Simulation summary

According to rev-vdW-DF2//r2SCAN+rVV10, the reaction Ge2H6(g) + Cl* → GeH3* + GeH3Cl(g) (exchange with a surface group; the two bonds swap partners) at a surface Ge atom next to Si on Cl-passivated Si(001)-(2×1) (2.36 nm² cell) (remark: not checked against measurements) has an adsorption energy before reaction, E(adsorbed) − E(separated) of -0.22 eV, an E(separated products) − E(separated reactants) of -0.28 eV and a reaction energy from separated reactants to adsorbed products, before desorption of -0.14 eV.
At the r2SCAN+rVV10 level, the reaction SiH2(g) → SiH2* (addition to dangling bonds; the Si atom bridges the two sites) at neighbouring atoms of two dimers in one row (bare Si and bare Si) on unpassivated, adsorbate-free Si(001) surface, 2×1 (2.36 nm² cell) (remark: not checked against measurements; a structure isn't fully relaxed; one of the step's bonds has already formed) shows an adsorption energy before reaction, E(adsorbed) − E(separated) of -3.72 eV.
At the RPBE//r2SCAN+rVV10 level, the reaction N-H* + AlCl3 → N-AlCl2* + HCl (first ligand exchange) on β-Si3N4(0001) with 6.0 NH2 and 6.0 NH per nm² (1.50 nm² cell) (remark: not checked against measurements) shows an adsorption energy before reaction, E(adsorbed) − E(separated) of -1.35 eV, an E(separated products) − E(separated reactants) of 0.09 eV, an overall reaction energy at the best site found, separated reactants to separated products of 0.10 eV, a reaction energy from separated reactants to adsorbed products, before desorption of 0.00 eV and a desorption energy of the volatile product of 0.09 eV.
According to HSE06-D3(BJ)//r2SCAN+rVV10 with a ωB97M-V cluster correction, the etch step (*O)3Si(CH3) + H2O(g) → (*O)3Si(OH) + CH4(g) (H2O replacing CH3) on α-cristobalite SiO2(101) with 4.9 single silanols per nm² (1.63 nm² cell) (remark: not checked against measurements) has an E$_{ads}$ = E(surface + reactant) − E(surface) − E(reactant) of -0.71 eV, a net energy change from isolated reactants to isolated products of -1.12 eV, a reaction energy from separated reactants to adsorbed products of -1.29 eV and an E$_{des}$ of the gaseous product of 0.17 eV.
At the rev-vdW-DF2//r2SCAN+rVV10 level, the etch step CH3F(g) → CH3 (on 1 O) + F (on 1 Hf) (CH3F breaking its C-F bond) on bare monoclinic HfO2(-111) (1.31 nm² cell) (remark: not checked against measurements) shows an E$_{ads}$ of the reactant prior to reaction (more negative = stronger binding) of -0.63 eV and a reaction energy from the separated reactants to the product of -1.86 eV.
According to HSE06-D3(BJ)//r2SCAN+rVV10, the reaction SiHCl3(g) → SiHCl2* + Cl* (dissociative adsorption) at the two atoms of one dimer (bare Si and bare Si) on Si(001) 2×1 surface, H-terminated away from the reaction site, with one C atom immediately beneath the site (2.36 nm² cell) (remark: not checked against measurements) has an adsorption energy before reaction, E(adsorbed) − E(separated) of -0.59 eV and a reaction energy relative to the separated reactants of -2.86 eV.
At the rev-vdW-DF2//r2SCAN+rVV10 level, the etch step H(g) → H (on its neighbour Ge), with the surface's Ge-Ge parted (the first reaction of H• near the Ge-Ge back bond of (*Ge)2(*GeCl)GeCl) on Cl-terminated Ge(100)-(2×1), one Cl per dimer atom (1.28 nm² cell) (remark: not checked against measurements) shows an E$_{ads}$ of the reactant prior to reaction (more negative = stronger binding) of -0.07 eV and a reaction energy from the separated reactants to the product of -1.22 eV.
According to HSE06-D3(BJ)//r2SCAN+rVV10, the etch step *AlF + *NH + HF(g) → *AlF-F + *NH-H (HF splitting its H-F bond over AlF and NH) on AlN(10-10) with all outermost Al and N atoms singly capped by F and H respectively (0.93 nm² cell) (remark: not checked against measurements) has an E$_{ads}$ = E(surface + reactant) − E(surface) − E(reactant) of -0.48 eV and a reaction energy from separated reactants to product of 1.01 eV.
At the rev-vdW-DF2//r2SCAN+rVV10 level, the reaction SiMe3(NMe2) → SiMe3* + NMe2* (dissociative adsorption) on bare m-ZrO$_2$(-111) (1.33 nm² cell) (remark: not checked against measurements) shows an adsorption energy before reaction, E(adsorbed) − E(separated) of -1.12 eV, a reaction energy relative to the separated reactants of -0.71 eV and an E$_{rxn}$ at the most stable site found (product vs. separated reactants) of -1.48 eV.
At the RPBE//r2SCAN+rVV10 level, the reaction EtSH → SEt* + H* (dissociative adsorption) on adsorbate-free Cu(111) (0.88 nm² cell) (remark: not checked against measurements) shows an adsorption energy before reaction, E(adsorbed) − E(separated) of 0.06 eV, a reaction energy relative to the separated reactants of -0.21 eV and an E$_{rxn}$ at the most stable site found (product vs. separated reactants) of -0.33 eV.
According to RPBE//r2SCAN+rVV10, the ligand transfer Cl* + H(Me2amd) → Me2amd* + HCl (Me2amd = N,N'-dimethylacetamidinate), which hands Me2amd to a top Cu atom (originally bonded to 3 Cl) on CuCl(110) (1.60 nm² cell) (remark: not checked against measurements; the whole slab distorted, so it may not be the real surface) has an E$_{ads}$ of the reactant prior to reaction (more negative = stronger binding) of -0.23 eV, a reaction energy from the separated reactants to the adsorbed products, before desorption of 0.96 eV and a reaction energy with the surface in its lowest-energy configuration found, separated reactants to separated products of 0.87 eV.
At the HSE06-D3(BJ)//r2SCAN+rVV10 level, the ligand transfer F* + SiCl4 → Cl* + SiFCl3, which hands Cl to a top Hf atom (originally bonded to 6 F) on HfOF$_2$ in amorphous form (1.39 nm² cell) (remark: not checked against measurements; one site of one small amorphous model) shows an E$_{ads}$ of the reactant prior to reaction (more negative = stronger binding) of -0.68 eV, an energy of reaction between the separated reactants and the separated products of -0.20 eV, a reaction energy from the separated reactants to the adsorbed products, before desorption of -0.69 eV, an energy to desorb the gaseous product of 0.49 eV and a reaction energy with the surface in its lowest-energy configuration found, separated reactants to separated products of -0.27 eV.
At the r2SCAN+rVV10 level, the ligand transfer F* + SiHCl(CH3)2 → Cl* + SiHF(CH3)2, which hands Cl to a top Ga atom (originally bonded to 5 F) on GaF$_3$(01-12), fivefold site (2.01 nm² cell) (remark: not checked against measurements) shows an E$_{ads}$ of the reactant prior to reaction (more negative = stronger binding) of -1.17 eV and a reaction energy from the separated reactants to the adsorbed products, before desorption of -1.40 eV.
According to rev-vdW-DF2//r2SCAN+rVV10, the reaction In(CH3)3(g) → In(CH3)2* + CH3* (dissociative adsorption) at two atoms of one trimer (bare As and bare As) on bare (111)B face of GaAs reconstructed with 2×2 periodicity (1.66 nm² cell) (remark: not checked against measurements) has an adsorption energy before reaction, E(adsorbed) − E(separated) of -0.50 eV and an E$_{rxn}$ at the most stable site found (product vs. separated reactants) of -0.98 eV.
According to r2SCAN+rVV10, the reaction AsH3(g) → AsH2* + H* (dissociative adsorption) at the two atoms of one dimer (bare Si and bare Si) on clean 2×1-reconstructed Si(001) surface with one Sn impurity just beneath the reaction site (2.36 nm² cell) (remark: not checked against measurements; the adsorbed state is at another site) has an adsorption energy before reaction, E(adsorbed) − E(separated) of -1.01 eV.
According to r2SCAN+rVV10, the ligand transfer F* + BBr3 → Br* + BFBr2, which hands Br to a top Al atom (originally bonded to 5 F) on α-AlF3(01-12) at its fivefold site (1.92 nm² cell) (remark: not checked against measurements) has an E$_{ads}$ of the reactant prior to reaction (more negative = stronger binding) of -1.15 eV and a reaction energy from the separated reactants to the adsorbed products, before desorption of -1.35 eV.
According to rev-vdW-DF2//r2SCAN+rVV10, the reaction N2H4(g) → NH2* + NH2* (dissociative adsorption; NH2 goes to the Ga atom and NH2 to the N atom) at two top atoms that surface each other across a trough (bare Ga and bare N) on clean (10-10) face of GaN (1.32 nm² cell) (remark: not checked against measurements) has an adsorption energy before reaction, E(adsorbed) − E(separated) of -2.01 eV and a reaction energy relative to the separated reactants of -1.56 eV.
At the RPBE//r2SCAN+rVV10 level, the etch step SF6(g) → 3 F (each on 1 Si) + SF3 (near the surface, with no covalent bond to it), where the SF3 is held as a cation (SF6 breaking its S-F bond) on bare CoSi2(111), ending in a Si-Co-Si trilayer (1.10 nm² cell) (remark: not checked against measurements) shows an E$_{ads}$ of the reactant prior to reaction (more negative = stronger binding) of 0.08 eV and a reaction energy from the separated reactants to the product of -3.38 eV.